Relaxed structures from a DFT study of these cases, among others:
- the reaction Ga(C2H5)* + F* + C2H6(g) → Ga(C2H5)2* + HF(g) at a top Ga atom (originally bonded to 5 F) on amorphous GaF3
- the reaction Ga(C2H5)2* + F* → Ga vacancy + GaF(C2H5)2(g) at a top Ga atom (originally bonded to 5 F) on amorphous GaF3
- the reaction Ga* + 3 F* → Ga vacancy + GaF3(g) at a top Ga atom (originally bonded to 5 F) on amorphous GaF3
- the reaction Ga* + 3 F* + 2 C2H6(g) → Ga vacancy + GaF(C2H5)2(g) + 2 HF(g) at a top Ga atom (originally bonded to 5 F) on amorphous GaF3
- the vacancy left by removing a top Ga atom (originally bonded to 5 F) and 3 F on amorphous GaF3
- gaseous GaF(C2H5)2
- the reaction Ga(C2H5)* + F* + Zn(C2H5)2(g) → Ga(C2H5)2* + ZnF(C2H5)(g) at a top Ga atom (originally bonded to 5 F) on amorphous GaF3
- the reaction Ga* + 3 F* + 2 Zn(C2H5)2(g) → Ga vacancy + GaF(C2H5)2(g) + 2 ZnF(C2H5)(g) at a top Ga atom (originally bonded to 5 F) on amorphous GaF3

They can include metastable forms and reference structures, such as a clean host or a free molecule. Learned potentials proposed many of the starting structures, and made any amorphous part.

A slab (C4F70Ga24H10), relaxed in r2SCAN+rVV10 with the first 37 atoms held:
108
Lattice="11.8 0 0 0 11.8 0 0 0 30" pbc="T T F"
F 5.499 10.3 6
F 2.721 4.565 6.251
F 8.123 4.655 6.911
F 0.906 1.278 6.956
F 5.497 5.391 7.026
F 10.036 0.454 7.3
F 3.39 7.111 7.346
F 7.75 7.463 7.412
Ga 3.699 5.171 7.524
F 10.577 3.028 7.555
Ga 5.578 10.918 7.602
F 7.37 11.511 7.599
F 5.22 0.968 7.843
Ga 7.06 5.948 7.872
F 0.721 6.88 7.936
F 3.733 10.646 8.024
Ga 11.488 1.407 8.189
F 8.195 2.291 8.338
F 4.308 3.477 8.263
Ga 9.163 3.945 8.331
F 10.085 5.64 8.307
F 1.759 9.291 8.547
Ga 8.721 0.465 8.625
Ga 2.305 7.481 8.839
F 2.752 1.047 8.898
F 10.232 8.165 8.928
F 5.935 9.578 8.884
F 2.911 5.622 9.138
F 5.808 6.727 9.138
F 9.158 10.447 9.086
Ga 2.246 11.035 9.052
F 0.512 11.544 9.05
Ga 4.396 1.905 9.258
F 7.716 4.903 9.253
Ga 11.276 6.661 9.362
F 0.51 2.511 9.515
F 10.194 1.097 9.606
F 3.777 8.159 9.841
F 0.283 5.069 9.891
F 9.895 3.668 10.017
F 6.003 2.411 10.109
F 4.818 0.247 10.229
F 1.048 7.476 10.228
Ga 5.662 8.214 10.247
F 7.695 0.457 10.251
F 7.629 8.216 10.321
Ga 9.292 9.073 10.282
F 3.53 2.755 10.662
F 2.805 10.699 10.794
Ga 11.564 3.561 10.896
F 10.148 6.685 10.881
F 10.917 9.213 11.174
F 5.312 9.655 11.397
Ga 6.87 1.549 11.511
F 6.007 4.622 11.546
F 8.194 2.825 11.615
F 1.57 1.105 11.713
F 1.446 3.783 11.731
F 3.09 5.902 11.745
F 8.753 10.107 11.741
F 5.478 7.122 11.769
Ga 4.383 11.213 11.879
F 11.082 2.128 11.981
F 6.18 0.04 12.329
F 10.802 4.549 12.281
Ga 2.703 2.544 12.359
F 8.415 5.604 12.41
F 11.153 11.409 12.373
F 3.914 1.086 12.618
Ga 4.782 5.524 12.644
F 0.303 6.759 12.599
Ga 10.235 6.246 12.835
Ga 7.417 4.128 12.881
F 6.289 2.516 12.995
F 3.868 3.828 13.047
F 9.612 8.024 13.001
F 2.344 8.263 12.982
Ga 10.284 9.807 12.96
Ga 0.271 1.027 13.162
Ga 2.036 6.433 13.219
F 3.618 10.401 13.332
F 0.151 9.268 13.737
F 1.589 2.275 13.838
F 6.171 5.129 13.892
F 3.873 6.443 13.963
F 1.39 11.521 14.036
Ga 1.926 9.754 14.061
F 8.552 3.547 14.171
F 1.551 5.218 14.352
F 9.532 10.47 14.383
F 10.897 1.35 14.507
F 10.223 5.943 14.551
H 8.005 0.502 14.69
C 8.005 1.033 15.646
Ga 9.443 2.333 15.589
F 2.353 9.245 15.649
H 7.07 1.6 15.705
H 11.236 4.046 15.776
C 10.6 3.566 16.524
H 9.206 5.226 16.693
H 9.039 11.255 16.732
C 8.12 0.037 16.802
H 7.289 11.128 16.792
H 11.253 2.964 17.164
C 9.832 4.61 17.338
H 8.107 0.539 17.771
H 10.523 5.282 17.851
H 9.198 4.154 18.1

A slab (C4F70Ga24H10), relaxed in r2SCAN+rVV10 with the first 37 atoms held:
108
Lattice="11.8 0 0 0 11.8 0 0 0 30" pbc="T T F"
F 5.499 10.3 6
F 2.721 4.565 6.251
F 8.123 4.655 6.911
F 0.906 1.278 6.956
F 5.497 5.391 7.026
F 10.036 0.454 7.3
F 3.39 7.111 7.346
F 7.75 7.463 7.412
Ga 3.699 5.171 7.524
F 10.577 3.028 7.555
Ga 5.578 10.918 7.602
F 7.37 11.511 7.599
F 5.22 0.968 7.843
Ga 7.06 5.948 7.872
F 0.721 6.88 7.936
F 3.733 10.646 8.024
Ga 11.488 1.407 8.189
F 8.195 2.291 8.338
F 4.308 3.477 8.263
Ga 9.163 3.945 8.331
F 10.085 5.64 8.307
F 1.759 9.291 8.547
Ga 8.721 0.465 8.625
Ga 2.305 7.481 8.839
F 2.752 1.047 8.898
F 10.232 8.165 8.928
F 5.935 9.578 8.884
F 2.911 5.622 9.138
F 5.808 6.727 9.138
F 9.158 10.447 9.086
Ga 2.246 11.035 9.052
F 0.512 11.544 9.05
Ga 4.396 1.905 9.258
F 7.716 4.903 9.253
Ga 11.276 6.661 9.362
F 0.51 2.511 9.515
F 10.194 1.097 9.606
F 3.777 8.159 9.841
F 0.284 5.07 9.894
F 9.895 3.668 10.018
F 6.005 2.412 10.105
F 4.819 0.249 10.232
F 7.692 0.455 10.248
F 1.048 7.474 10.229
Ga 5.662 8.214 10.247
F 7.629 8.216 10.325
Ga 9.291 9.074 10.282
F 3.535 2.757 10.664
F 2.806 10.699 10.794
Ga 11.563 3.562 10.897
F 10.146 6.681 10.879
F 10.915 9.206 11.171
F 5.317 9.656 11.396
Ga 6.869 1.548 11.506
F 6.003 4.62 11.545
F 8.196 2.819 11.619
F 1.574 1.107 11.702
F 1.444 3.781 11.734
F 3.086 5.891 11.741
F 8.754 10.117 11.737
F 5.476 7.12 11.768
Ga 4.386 11.211 11.88
F 11.083 2.13 11.984
F 6.182 0.042 12.333
F 10.8 4.549 12.287
Ga 2.705 2.543 12.357
F 8.407 5.6 12.395
F 11.164 11.401 12.355
F 3.911 1.08 12.624
Ga 4.781 5.521 12.642
F 0.294 6.756 12.606
Ga 10.222 6.25 12.831
Ga 7.417 4.126 12.883
F 6.287 2.513 12.992
F 9.601 8.031 12.988
F 2.341 8.255 12.958
Ga 10.28 9.813 12.958
Ga 0.28 1.015 13.148
F 3.866 3.826 13.052
Ga 2.031 6.427 13.21
F 3.628 10.387 13.331
F 0.148 9.266 13.729
F 1.59 2.267 13.835
F 6.167 5.123 13.893
F 3.868 6.44 13.958
Ga 1.927 9.74 14.045
F 1.408 11.51 14.009
F 8.546 3.543 14.176
F 1.551 5.212 14.346
F 9.532 10.483 14.378
F 10.911 1.312 14.499
F 10.181 5.962 14.548
H 7.974 0.658 14.723
H 11.316 4.087 15.53
Ga 9.527 2.381 15.597
F 2.343 9.217 15.631
C 8.104 1.072 15.728
H 6.433 2.484 15.665
H 8.454 0.233 16.334
H 6.009 0.893 16.282
C 6.796 1.651 16.27
C 10.785 3.628 16.368
H 10.226 4.437 16.844
H 0.521 2.156 16.868
H 6.907 2.016 17.294
C 11.76 2.964 17.343
H 0.69 3.693 17.703
H 11.255 2.549 18.218

A slab (C4F70Ga24H10), relaxed in r2SCAN+rVV10 with the first 37 atoms held:
108
Lattice="11.8 0 0 0 11.8 0 0 0 30" pbc="T T F"
F 5.499 10.3 6
F 2.721 4.565 6.251
F 8.123 4.655 6.911
F 0.906 1.278 6.956
F 5.497 5.391 7.026
F 10.036 0.454 7.3
F 3.39 7.111 7.346
F 7.75 7.463 7.412
Ga 3.699 5.171 7.524
F 10.577 3.028 7.555
Ga 5.578 10.918 7.602
F 7.37 11.511 7.599
F 5.22 0.968 7.843
Ga 7.06 5.948 7.872
F 0.721 6.88 7.936
F 3.733 10.646 8.024
Ga 11.488 1.407 8.189
F 8.195 2.291 8.338
F 4.308 3.477 8.263
Ga 9.163 3.945 8.331
F 10.085 5.64 8.307
F 1.759 9.291 8.547
Ga 8.721 0.465 8.625
Ga 2.305 7.481 8.839
F 2.752 1.047 8.898
F 10.232 8.165 8.928
F 5.935 9.578 8.884
F 2.911 5.622 9.138
F 5.808 6.727 9.138
F 9.158 10.447 9.086
Ga 2.246 11.035 9.052
F 0.512 11.544 9.05
Ga 4.396 1.905 9.258
F 7.716 4.903 9.253
Ga 11.276 6.661 9.362
F 0.51 2.511 9.515
F 10.194 1.097 9.606
F 3.767 8.158 9.835
F 0.284 5.081 9.915
F 9.91 3.674 9.999
F 4.735 0.171 10.165
F 7.705 0.432 10.235
F 5.961 2.288 10.218
F 1.037 7.481 10.229
Ga 5.652 8.227 10.232
F 7.623 8.218 10.329
Ga 9.287 9.071 10.274
F 3.473 2.776 10.634
F 2.733 10.688 10.814
Ga 11.558 3.558 10.891
F 10.125 6.706 10.891
F 10.911 9.202 11.186
F 8.044 3.086 11.427
F 5.847 4.695 11.447
F 5.276 9.646 11.387
Ga 7.035 1.487 11.612
F 2.978 5.957 11.743
F 1.533 1.119 11.777
F 1.406 3.792 11.777
F 5.427 7.162 11.772
F 8.755 10.083 11.759
Ga 4.347 11.222 11.84
F 11.059 2.116 11.93
F 6.089 0.023 12.318
Ga 2.706 2.559 12.343
F 10.742 4.546 12.271
F 8.342 5.686 12.407
F 11.207 11.397 12.4
F 3.888 1.1 12.596
Ga 4.672 5.591 12.603
F 0.23 6.784 12.625
Ga 7.268 4.226 12.709
Ga 10.182 6.248 12.843
F 8.397 1.002 12.88
F 2.265 8.304 12.947
Ga 10.294 9.828 12.949
F 6.249 2.569 12.965
F 3.828 3.889 13.034
F 9.63 8.051 13.094
Ga 0.276 1.075 13.241
Ga 1.96 6.481 13.241
F 3.604 10.414 13.323
F 6.097 5.199 13.811
F 0.118 9.31 13.824
F 1.695 2.313 13.886
F 3.798 6.503 13.954
H 10.397 2.405 14.052
F 8.354 3.507 14.091
Ga 1.927 9.78 14.061
F 1.414 11.542 14.125
F 1.483 5.303 14.416
F 9.527 10.588 14.361
F 10.114 5.836 14.539
H 10.267 0.562 14.599
Ga 8.549 1.681 14.624
C 10.738 1.563 14.679
H 6.357 1.238 15.61
F 2.369 9.213 15.631
H 7.55 10.816 15.923
H 0.059 2.871 15.97
C 7.352 1.181 16.059
C 11.27 1.958 16.052
H 0.116 1.175 16.448
C 7.628 11.609 16.666
H 7.412 1.984 16.799
H 10.48 2.134 16.786
H 8.626 11.547 17.101
H 6.907 11.405 17.46

A slab (C4F70Ga24H10), relaxed in r2SCAN+rVV10 with the first 37 atoms held:
108
Lattice="11.8 0 0 0 11.8 0 0 0 30" pbc="T T F"
F 5.499 10.3 6
F 2.721 4.565 6.251
F 8.123 4.655 6.911
F 0.906 1.278 6.956
F 5.497 5.391 7.026
F 10.036 0.454 7.3
F 3.39 7.111 7.346
F 7.75 7.463 7.412
Ga 3.699 5.171 7.524
F 10.577 3.028 7.555
Ga 5.578 10.918 7.602
F 7.37 11.511 7.599
F 5.22 0.968 7.843
Ga 7.06 5.948 7.872
F 0.721 6.88 7.936
F 3.733 10.646 8.024
Ga 11.488 1.407 8.189
F 8.195 2.291 8.338
F 4.308 3.477 8.263
Ga 9.163 3.945 8.331
F 10.085 5.64 8.307
F 1.759 9.291 8.547
Ga 8.721 0.465 8.625
Ga 2.305 7.481 8.839
F 2.752 1.047 8.898
F 10.232 8.165 8.928
F 5.935 9.578 8.884
F 2.911 5.622 9.138
F 5.808 6.727 9.138
F 9.158 10.447 9.086
Ga 2.246 11.035 9.052
F 0.512 11.544 9.05
Ga 4.396 1.905 9.258
F 7.716 4.903 9.253
Ga 11.276 6.661 9.362
F 0.51 2.511 9.515
F 10.194 1.097 9.606
F 3.757 8.166 9.832
F 0.273 5.077 9.91
F 9.901 3.65 10.007
F 4.72 0.172 10.164
F 5.965 2.291 10.209
F 1.041 7.474 10.229
Ga 5.635 8.218 10.235
Ga 9.261 9.045 10.236
F 7.729 0.47 10.261
F 7.612 8.211 10.328
F 3.489 2.783 10.644
F 2.73 10.681 10.819
Ga 11.542 3.557 10.89
F 10.11 6.729 10.874
F 10.943 9.187 11.107
F 5.275 9.642 11.382
F 1.543 1.134 11.639
F 8.09 3.069 11.574
F 5.961 4.661 11.642
Ga 7.048 1.544 11.66
F 3.025 5.911 11.718
F 8.792 10.056 11.747
F 1.4 3.783 11.751
F 5.413 7.158 11.763
Ga 4.366 11.229 11.838
F 11.044 2.139 12.027
F 6.096 0.013 12.302
Ga 2.708 2.572 12.335
F 10.748 4.559 12.257
F 11.147 11.392 12.322
F 8.352 5.772 12.453
F 3.82 1.069 12.629
F 0.214 6.811 12.58
Ga 4.712 5.58 12.656
Ga 10.157 6.24 12.828
Ga 10.369 9.749 12.835
F 8.469 0.839 12.889
F 2.233 8.306 12.877
F 6.183 2.48 12.999
Ga 0.308 1.014 13.071
F 3.786 3.869 13.089
Ga 7.373 4.213 13.052
F 9.632 8.072 13.095
Ga 1.946 6.446 13.163
F 3.641 10.387 13.327
F 1.531 2.254 13.81
F 0.113 9.33 13.81
F 3.726 6.539 13.932
F 6.013 5.331 13.954
Ga 1.965 9.754 14.01
F 1.395 11.516 13.967
F 1.452 5.225 14.289
F 9.539 10.544 14.293
H 9.443 3.606 14.377
F 10.816 1.124 14.464
Ga 9.021 0.553 14.621
C 8.376 3.585 14.611
F 10.243 5.957 14.552
H 8.041 2.544 14.686
H 6.146 1.383 15.338
H 6.177 11.423 15.314
F 2.324 9.258 15.619
H 8.307 5.359 15.846
C 6.453 0.501 15.9
C 8.076 4.299 15.924
C 7.947 0.518 16.228
H 7.026 4.197 16.202
H 8.687 3.899 16.738
H 5.872 0.475 16.824
H 8.217 1.386 16.83
H 8.254 11.42 16.767

A slab (C4F70Ga24H10), relaxed in r2SCAN+rVV10 with the first 37 atoms held:
108
Lattice="11.8 0 0 0 11.8 0 0 0 30" pbc="T T F"
F 5.499 10.3 6
F 2.721 4.565 6.251
F 8.123 4.655 6.911
F 0.906 1.278 6.956
F 5.497 5.391 7.026
F 10.036 0.454 7.3
F 3.39 7.111 7.346
F 7.75 7.463 7.412
Ga 3.699 5.171 7.524
F 10.577 3.028 7.555
Ga 5.578 10.918 7.602
F 7.37 11.511 7.599
F 5.22 0.968 7.843
Ga 7.06 5.948 7.872
F 0.721 6.88 7.936
F 3.733 10.646 8.024
Ga 11.488 1.407 8.189
F 8.195 2.291 8.338
F 4.308 3.477 8.263
Ga 9.163 3.945 8.331
F 10.085 5.64 8.307
F 1.759 9.291 8.547
Ga 8.721 0.465 8.625
Ga 2.305 7.481 8.839
F 2.752 1.047 8.898
F 10.232 8.165 8.928
F 5.935 9.578 8.884
F 2.911 5.622 9.138
F 5.808 6.727 9.138
F 9.158 10.447 9.086
Ga 2.246 11.035 9.052
F 0.512 11.544 9.05
Ga 4.396 1.905 9.258
F 7.716 4.903 9.253
Ga 11.276 6.661 9.362
F 0.51 2.511 9.515
F 10.194 1.097 9.606
F 3.774 8.153 9.827
F 0.239 5.057 9.944
F 6.048 2.451 10.039
F 9.882 3.629 10.035
F 0.997 7.476 10.21
Ga 5.643 8.216 10.243
F 4.9 0.334 10.302
F 7.703 0.456 10.255
F 7.618 8.158 10.282
Ga 9.232 9.068 10.274
F 3.615 2.804 10.688
F 3.019 10.639 10.669
Ga 11.556 3.508 10.922
F 10.11 6.654 10.87
F 10.727 9.248 11.313
F 1.738 1.127 11.418
F 5.384 9.663 11.414
Ga 6.806 1.536 11.473
F 5.861 4.654 11.525
F 8.134 2.809 11.7
F 5.431 7.133 11.746
F 8.545 10.06 11.748
F 1.42 3.746 11.758
F 2.952 5.921 11.85
Ga 4.41 11.187 11.914
F 11.213 1.962 11.966
F 0.934 10.692 11.965
Ga 2.715 2.542 12.337
F 10.753 4.467 12.316
F 2.148 8.329 12.295
F 6.192 0.04 12.384
F 8.36 5.525 12.398
Ga 4.62 5.584 12.631
F 3.885 1.045 12.665
Ga 0.475 0.583 12.758
Ga 7.22 4.135 12.845
Ga 10.17 6.204 12.759
F 0.158 6.794 12.759
F 6.118 2.528 12.905
F 9.399 7.88 13.042
F 10.596 11.6 12.994
F 3.779 3.835 13.122
Ga 9.894 9.767 13.117
F 3.461 10.347 13.253
Ga 2.006 6.771 13.405
Ga 1.579 9.691 13.453
F 1.502 1.961 13.667
F 11.554 9.251 13.81
F 6.014 5.183 13.861
F 3.89 6.706 13.924
F 8.188 3.634 14.31
F 1.225 11.359 14.255
H 11.157 2.972 14.437
F 1.613 5.367 14.374
F 10.086 5.739 14.527
F 8.925 10.141 14.514
F 1.917 8.312 14.665
C 10.835 2.873 15.478
H 7.345 6.506 15.512
H 10.317 1.913 15.571
Ga 9.5 4.258 15.723
H 8.744 7.279 16.24
H 0.919 2.127 16.27
H 0.796 3.88 16.263
C 0.232 2.961 16.427
C 7.91 6.606 16.439
C 8.383 5.249 16.966
H 7.531 4.603 17.2
H 7.256 7.096 17.164
H 11.722 2.934 17.475
H 8.94 5.368 17.9

A slab (C4F70Ga24H10), relaxed in r2SCAN+rVV10 with the first 37 atoms held:
108
Lattice="11.8 0 0 0 11.8 0 0 0 30" pbc="T T F"
F 5.499 10.3 6
F 2.721 4.565 6.251
F 8.123 4.655 6.911
F 0.906 1.278 6.956
F 5.497 5.391 7.026
F 10.036 0.454 7.3
F 3.39 7.111 7.346
F 7.75 7.463 7.412
Ga 3.699 5.171 7.524
F 10.577 3.028 7.555
Ga 5.578 10.918 7.602
F 7.37 11.511 7.599
F 5.22 0.968 7.843
Ga 7.06 5.948 7.872
F 0.721 6.88 7.936
F 3.733 10.646 8.024
Ga 11.488 1.407 8.189
F 8.195 2.291 8.338
F 4.308 3.477 8.263
Ga 9.163 3.945 8.331
F 10.085 5.64 8.307
F 1.759 9.291 8.547
Ga 8.721 0.465 8.625
Ga 2.305 7.481 8.839
F 2.752 1.047 8.898
F 10.232 8.165 8.928
F 5.935 9.578 8.884
F 2.911 5.622 9.138
F 5.808 6.727 9.138
F 9.158 10.447 9.086
Ga 2.246 11.035 9.052
F 0.512 11.544 9.05
Ga 4.396 1.905 9.258
F 7.716 4.903 9.253
Ga 11.276 6.661 9.362
F 0.51 2.511 9.515
F 10.194 1.097 9.606
F 3.738 8.179 9.828
F 9.906 3.62 10.01
F 0.3 5.078 9.961
F 4.776 0.198 10.15
F 7.668 0.56 10.19
F 5.938 2.371 10.236
F 0.97 7.54 10.209
Ga 5.597 8.212 10.238
F 7.548 8.174 10.334
Ga 9.153 9.061 10.296
F 3.458 2.771 10.639
F 9.954 6.314 10.622
F 2.822 10.653 10.783
Ga 11.525 3.552 10.924
F 5.399 9.681 11.351
F 1.567 1.018 11.462
F 8.024 3.237 11.507
F 5.701 4.73 11.506
F 8.557 10.36 11.538
Ga 7.046 1.621 11.626
F 1.351 3.701 11.817
F 2.81 5.993 11.807
F 5.28 7.182 11.773
F 9.89 8.33 11.827
Ga 4.425 11.223 11.815
F 10.975 11.219 11.854
F 11.089 2.072 12.004
F 6.119 0.126 12.298
Ga 2.656 2.494 12.324
F 10.687 4.585 12.319
F 8.199 5.89 12.328
Ga 10.08 6.366 12.48
F 0.082 6.939 12.493
F 3.823 1.055 12.593
Ga 4.458 5.619 12.632
F 2.357 8.478 12.597
F 8.5 0.956 12.703
Ga 0.324 0.683 12.81
Ga 7.154 4.364 12.768
F 6.278 2.644 13.017
Ga 9.465 11.217 12.981
F 3.698 3.843 13.079
Ga 1.787 6.746 13.331
F 3.897 10.378 13.344
F 1.202 10.907 13.455
F 1.503 1.874 13.726
F 5.909 5.324 13.826
F 10.745 0.454 14.036
F 3.648 6.631 13.985
F 1.324 5.254 14.124
Ga 2.323 9.575 14.124
F 8.283 4.058 14.19
F 9.051 10.086 14.217
F 9.879 6.488 14.262
F 1.348 8.048 14.688
H 11.26 3.85 14.817
Ga 9.26 5.068 15.638
F 2.788 10.084 15.708
C 10.807 3.917 15.809
H 7.042 6.195 15.856
H 8.686 8.119 15.974
H 10.435 2.919 16.061
C 7.91 6.15 16.517
H 0.409 5.393 16.587
C 0.031 4.402 16.838
H 0.892 3.731 16.87
C 8.404 7.559 16.865
H 7.587 5.617 17.416
H 7.622 8.125 17.376
H 9.272 7.536 17.527
H 11.41 4.444 17.845
